Crystal & Space group & Method & Remark & Energy of mixing from Ra2PdO3 and Ba2PdO3 in the Immm structure [meV/atom] \\
\hline
Pd2RaBa3O6 & C2, No. 5 & DFT (PBEsol) & doubtful: the cell and its end members may not have kept one structure & 2.144 \\